DFT results

ZrCuSiAs-type AsLaOZn (P4/nmm) was studied in r²SCAN + spin-orbit coupling, where its hole-band spin splitting equals 0.00 meV, its linear-in-k valence-band spin-splitting parameter equals 0.00 eV Å, its conduction-band spin splitting Δc equals 0.00 meV and its coefficient α of the linear-in-k spin splitting in the conduction band equals 0.00 eV Å.
BiF8NaPd2 (I422) was studied in r²SCAN + spin-orbit coupling, where its hole-band spin splitting equals 0.00 meV, its conduction-band spin splitting Δc equals 22 meV and its coefficient α of the linear-in-k spin splitting in the conduction band equals 0.21 eV Å.
Within r²SCAN + spin-orbit coupling, Cl2FrH (Immm) is found to have a hole-band spin splitting of 0.00 meV, a linear-in-k valence-band spin-splitting parameter of 0.00 eV Å, a conduction-band spin splitting Δc of 0.00 meV and a coefficient α of the linear-in-k spin splitting in the conduction band of 0.00 eV Å.
Within r²SCAN + spin-orbit coupling, AuLi10N3 (P-6m2) is found to have a hole-band spin splitting of 7 meV and a conduction-band spin splitting Δc of 0.00 meV.
Ba4Cl10Pb (R-3m) was studied in r²SCAN + spin-orbit coupling, where its hole-band spin splitting equals 0.00 meV, its linear-in-k valence-band spin-splitting parameter equals 0.00 eV Å, its conduction-band spin splitting Δc equals 0.00 meV and its coefficient α of the linear-in-k spin splitting in the conduction band equals 0.00 eV Å.
AlSe (C2/m) was studied in r²SCAN + spin-orbit coupling, where its hole-band spin splitting equals 0.00 meV, its linear-in-k valence-band spin-splitting parameter equals 0.00 eV Å, its conduction-band spin splitting Δc equals 0.00 meV and its coefficient α of the linear-in-k spin splitting in the conduction band equals 0.00 eV Å.
Within r²SCAN + spin-orbit coupling, Al2CaO6Si (P2/c) is found to have a hole-band spin splitting of 0.00 meV, a linear-in-k valence-band spin-splitting parameter of 0.00 eV Å, a conduction-band spin splitting Δc of 0.00 meV and a coefficient α of the linear-in-k spin splitting in the conduction band of 0.00 eV Å.
Within r²SCAN + spin-orbit coupling, AgF6Rb2Y (P21/c) is found to have a hole-band spin splitting of 0.00 meV, a linear-in-k valence-band spin-splitting parameter of 0.00 eV Å, a conduction-band spin splitting Δc of 0.00 meV and a coefficient α of the linear-in-k spin splitting in the conduction band of 0.00 eV Å.
Within r²SCAN + spin-orbit coupling, C32H26O2 (P-1) is found to have a hole-band spin splitting of 0.00 meV, a linear-in-k valence-band spin-splitting parameter of 0.00 eV Å, a conduction-band spin splitting Δc of 0.00 meV and a coefficient α of the linear-in-k spin splitting in the conduction band of 0.00 eV Å.
Within r²SCAN + spin-orbit coupling, lead diselenide (Pnnm) is found to have a hole-band spin splitting of 0.00 meV, a linear-in-k valence-band spin-splitting parameter of 0.00 eV Å, a conduction-band spin splitting Δc of 0.00 meV and a coefficient α of the linear-in-k spin splitting in the conduction band of 0.00 eV Å.
C12H10O2S2 (P21/c) was studied in r²SCAN + spin-orbit coupling, where its hole-band spin splitting equals 0.00 meV, its linear-in-k valence-band spin-splitting parameter equals 0.00 eV Å, its conduction-band spin splitting Δc equals 0.00 meV and its coefficient α of the linear-in-k spin splitting in the conduction band equals 0.00 eV Å.
Within r²SCAN + spin-orbit coupling, Au2Cs4O (C2/m) is found to have a hole-band spin splitting of 0.00 meV, a linear-in-k valence-band spin-splitting parameter of 0.00 eV Å, a conduction-band spin splitting Δc of 0.00 meV and a coefficient α of the linear-in-k spin splitting in the conduction band of 0.00 eV Å.